DFT results

rhombohedral Os2Ba6N6O (R-3, No. 148) by EV93 -> net spin moment 0.13 μB per atom
monoclinic Ir2Ru3Mn (P2/m, No. 10) by vdW-DF-C09 -> net spin moment 0.21 μB per atom
CoPt4Zn (P4/mmm) by PBEsol+SOC -> net spin moment 0.42 μB per atom
florenskyite (FeTiP), (001) face, 10.1 Å thick by PBEsol -> net spin moment 0.23 μB per atom